Computed values

DFT-HSE06 run on disilicon dinitride oxide (Cmc2_1), H in an interstitial position next to C incorporated on the N sublattice, charge -1, spin 1/2, about C1 symmetry, nucleus: O with 2 Si at 1.60 to 1.64 Å, 2.34 Å from the atom with the most spin (remark: this charge is never the stable one) finished: net p spin on the atom (in its PAW sphere) = 0.035 electrons
DFT (LDA) run on rs-AlN with 8.33 cation% Ca and 8.33 cation% Hf, no applied stress, one SQS realization with cell contents Al40Ca4Hf4N48 (remark: not checked against measurements) finished: lattice constant a = 4.144 Å